First-principles data

monoclinic HfO₂, Hf-site La next to Hf-site Zr, charge 0, spin 1/2, about C1 symmetry, nucleus: Hf with 7 O at 2.02 to 2.29 Å, 3.89 Å from the atom with the most spin | DFT-HSE06 (remark: the isotropic part lacks core polarization) | isotropic hyperfine coupling constant of ¹⁷⁷Hf: 3.87 MHz | ¹⁷⁷Hf dipolar HFC A_dip (A∥ = A_iso + 2A_dip): 3.20 MHz
amorphous In-Ga oxide (In:Ga = 2:1), O atom (of a hydroxyl; neighbours In at 2.12 Å (which has 6 O), In at 2.17 Å (6 O), In at 2.34 Å (6 O); H at 0.998 Å; 1.0 Å from the defect) at interstitial H (charge +1; as a hydroxyl; nearest metals In at 2.4 Å, In at 2.4 Å, In at 2.7 Å, Ga at 2.7 Å and Ga at 2.9 Å), 1 eV broadening, energy scale calibrated to ZnO's measured peak | r2SCAN with a full core hole (remark: such values missed their lab check; a learned potential made the glass) | E_onset (O K-edge, σ = 0.25 Mb): 533.28 eV | E_centroid (O K-edge XAS, 528–548 eV): 539.51 eV | oxygen K-edge absorption peak energy (1st of 4 peaks): 534.6 eV | energy of the 2nd of 4 maxima in the oxygen K-edge X-ray absorption spectrum: 537.0 eV | energy of the 3rd of 4 absorption maxima at the oxygen K edge: 538.8 eV | 4th peak energy in O K-XANES (of 4 peaks): 545.6 eV
gaseous Si(OH)4, name: tetrahydroxysilane | binary-encounter-Bethe (BEB) theory on G0W0 levels//ωB97X-D3(BJ) (remark: not checked against measurements) | total EI cross section (200 eV): 8.80 Å² | total EI cross section (500 eV): 5.47 Å² | total EI cross section (1000 eV): 3.39 Å²
a-InZnO (In:Zn = 2:1), In atom (bonded to 6 O at 2.10 to 2.50 Å), quenched structure 5, no defects | r2SCAN with semicore states (remark: such values missed their lab check, which had only other elements; a learned potential made the glass) | quadrupole coupling constant C_Q of ¹¹⁵In: -232 MHz
amorphous In-Ga-Zn oxide (In:Ga:Zn = 5:1:6), Zn atom (bonded to 4 O; 3.08 Å from the defect) at interstitial H (charge -1; as a hydroxyl; nearest metals Ga at 2.4 Å, In at 2.5 Å, Ga at 2.5 Å, Zn at 2.6 Å and Zn at 2.6 Å) | DFT-r2SCAN (remark: such values missed their lab check; a learned potential made the glass; it may ionize in a larger cell; metals trap two of the electrons, and in HSE06 such forms are almost never as stable as charge +1; includes a lasting rearrangement of the glass; the sign means little, as η is near 1) | ⁶⁷Zn NQCC (C_Q): 19.7 MHz | EFG tensor asymmetry: 0.95
beta-Si₃N₄ (space group P6₃/m, #176), Si-site B next to Si-site Ti, charge 0, spin 1/2, about Cs symmetry, nucleus: Ti with 4 N at 1.86 to 1.96 Å, part of the defect, 1.96 Å from the atom with the most spin | DFT-HSE06 | Voronoi spin population of the atom: -0.014 electrons | Ns↑ − Ns↓ in the atom's PAW sphere: -0.002 electrons | p-projected spin magnetization within the atom's PAW sphere: 0.003 electrons | d-projected spin magnetization within the atom's PAW sphere: -0.020 electrons
dissociation of adsorbed SiH₃Cl into adsorbed SiH₂Cl and adsorbed H on the Si-terminated (011) surface of PtSi (b < a < c setting) precovered with 15.8 Si per nm², periodic surface cell of 1.58 square nanometres | harmonic transition-state theory on RPBE//rev-vdW-DF2 (remark: the surface itself rearranges; the layer rearranges into a lower form than its reference; an adsorbed state may be short-lived; the search may have missed a lower arrangement of the layer) | lg(k_rev/s⁻¹) at 300 °C, site-normalised, unit coverages: -1.2
a-InZnO (In:Zn = 5:1), In atom (bonded to 6 O; 2.18 Å from the defect) at an O vacancy (charge +2; the missing O was bonded to 4 In; nearest metals In at 2.2 Å, In at 2.2 Å, In at 2.4 Å, In at 2.4 Å and In at 3.0 Å) | DFT-r2SCAN (remark: not checked against measurements; a learned potential made the glass; without the cell's charged background, about 0.2 eV higher per unit of positive charge; with the core hole its sign may differ) | initial-state In 1s core-level binding energy shift relative to the In average in the defect-free film: 0.05 eV | initial-state In 1s core-level binding energy shift relative to the same atom in the defect-free structure: -0.15 eV
ScAl (space group Pm3̄m, #221), Al-site Bi, rich limits from the elemental reference phases or the onset of spontaneous vacancy formation, neglecting secondary compound phases | PBEsol on r2SCAN geometries (remark: not checked against measurements) | solution energy of Bi under Sc-rich conditions, relative to bulk Bi: -0.04 eV | solution energy of Bi under Al-rich conditions, relative to bulk Bi: 0.90 eV
Si(100)-(2×1):H with one H per dimer atom, etch step (*Si)2(*SiH)SiI + I2(g) → (*Si)(*SiH)SiI2 + *SiI (I2 breaking the Si-Si back bond), lateral cell size: 1.18 nm² | transition-state theory on RPBE//r2SCAN+rVV10 (remark: r2SCAN+rVV10 missed its lab check on barriers; a lower path may exist) | base-10 logarithm of the reaction rate in s⁻¹ per unoccupied site, starting from the gaseous reactant at 1 Torr and 25 °C: -31.7 | base-10 logarithm of the reaction rate in s⁻¹ per unoccupied site, starting from the gaseous reactant at 1 Torr and 250 °C: -17.4 | base-10 logarithm of the reaction rate in s⁻¹ per unoccupied site, starting from the gaseous reactant at 1 Torr and 600 °C: -9.6
Si₀.₅Ge₀.₅(100)-p(2×2) buckled dimers + 6.5 Cl/nm² (adsorbed on the bare surface), in-plane supercell area: 1.23 nm2 | r2SCAN+rVV10 (remark: from a provisional projection; one random arrangement of the alloy) | Cl-Ge ICOHP (avg.), added Cl attached to 1 Ge: -6.39 eV | mean ICOBI per Cl–Ge bond, added Cl with 1 Ge neighbors: 0.89
slab model of the orthorhombic Pca21 ZrO₂ (100) surface (free-standing, 6 cation layers), polar c axis, 1×2 lateral cell of 51 Å², no passivation, 1 substitutional Sn on Zr in the first cation layer | one-shot HSE06 on r2SCAN+rVV10 orbitals and geometries (remark: not checked against measurements; the doped film is only metastable; the k-mesh can miss a band edge) | ionization energy (IE) on the side nearer the dopant atoms: 8.25 eV | ionization potential on the side away from the dopants: 8.35 eV | electron affinity of the surface near the dopants: 3.69 eV | electron affinity Eea of the film face away from the dopants: 3.79 eV | calculated bandgap (counting any surface states): 4.55 eV